r2SCAN meta-GGA gives interstitial He in Na2RuO3 (space group C2/c) (remark: in a cell of 48 atoms) a binding energy of a single interstitial He atom of -1.04 eV and a partial atomic volume of a single added He atom of 5.8 Å^3.

r2SCAN meta-GGA predicts that interstitial He in Ni2Si3P3 (space group R-3) has a binding energy of a single interstitial He atom of -0.19 eV, a partial atomic volume of a single added He atom of 1.1 Å^3 and a change in total magnetization of the cell upon insertion of one He atom of 0.00 Bohr magnetons.

r2SCAN meta-GGA predicts that the point defect He_i in 2H delafossite YCuO2 (remark: in a cell of 24 atoms) has a binding energy of a single interstitial He atom of -0.78 eV and a partial atomic volume of a single added He atom of 1.4 Å^3.

GGA-PBEsol gives the point defect He_i in LaRhPdP (space group Cmcm) a binding energy of a single interstitial He atom of -1.53 eV, a partial atomic volume of a single added He atom of 4.8 Å^3 and a change in total magnetization of the cell upon insertion of one He atom of 0.00 Bohr magnetons.

r2SCAN meta-GGA gives interstitial He in B-Nb2O5 (space group C2/c) a binding energy of a single interstitial He atom of -0.96 eV, a partial atomic volume of a single added He atom of 8.6 Å^3 and a change in total magnetization of the cell upon insertion of one He atom of 0.00 Bohr magnetons.

r2SCAN meta-GGA gives the point defect He_i in Sc3SiC (space group Cmcm) (remark: in a cell of 20 atoms) a binding energy of a single interstitial He atom of -1.46 eV and a partial atomic volume of a single added He atom of 2.5 Å^3.

r2SCAN meta-GGA gives interstitial He in NaYAgScO4 (space group P21/m) (remark: in a cell of 32 atoms) a binding energy of a single interstitial He atom of -0.99 eV and a partial atomic volume of a single added He atom of 6.6 Å^3.

r2SCAN meta-GGA gives the point defect He_i in Sc6Nb3C8 (space group P-31m) a binding energy of a single interstitial He atom of -0.74 eV, a partial atomic volume of a single added He atom of 2.6 Å^3 and a change in total magnetization of the cell upon insertion of one He atom of -0.86 Bohr magnetons.

r2SCAN meta-GGA gives interstitial He in CaNi9Rh3Ge2As5 (space group Pm) (remark: in a cell of 40 atoms) a binding energy of a single interstitial He atom of -0.41 eV and a partial atomic volume of a single added He atom of 2.3 Å^3.

r2SCAN meta-GGA gives the point defect He_i in Ba2Zr7O16 (space group R-3) (remark: in a cell of 25 atoms) a binding energy of a single interstitial He atom of -0.84 eV and a partial atomic volume of a single added He atom of 2.2 Å^3.

r2SCAN meta-GGA predicts that the point defect He_i in Sc6Zr2WC8 (space group P-31m) (remark: in a cell of 17 atoms) has a binding energy of a single interstitial He atom of -0.49 eV and a partial atomic volume of a single added He atom of 1.1 Å^3.

r2SCAN meta-GGA predicts that the point defect He_i in Ce6TaN8 (space group Fm-3m) has a binding energy of a single interstitial He atom of -0.29 eV, a partial atomic volume of a single added He atom of 1.0 Å^3 and a change in total magnetization of the cell upon insertion of one He atom of 0.06 Bohr magnetons.

r2SCAN meta-GGA gives the point defect He_i in Ni2GaSi3 (space group C222_1) (remark: in a cell of 24 atoms) a binding energy of a single interstitial He atom of -2.70 eV and a partial atomic volume of a single added He atom of 5.8 Å^3.

r2SCAN meta-GGA predicts that the point defect He_i in NaNbN2 (space group Pna2_1) has a binding energy of a single interstitial He atom of -0.64 eV, a partial atomic volume of a single added He atom of 4.7 Å^3 and a change in total magnetization of the cell upon insertion of one He atom of 0.00 Bohr magnetons.

r2SCAN meta-GGA gives the point defect He_i in Al13O20 (space group C2/m) a binding energy of a single interstitial He atom of -0.45 eV, a partial atomic volume of a single added He atom of 2.3 Å^3 and a change in total magnetization of the cell upon insertion of one He atom of 0.00 Bohr magnetons.

r2SCAN meta-GGA gives the point defect He_i in Cu3Mg5TaN6 (space group C2) a binding energy of a single interstitial He atom of -0.28 eV, a partial atomic volume of a single added He atom of 0.9 Å^3 and a change in total magnetization of the cell upon insertion of one He atom of 0.00 Bohr magnetons.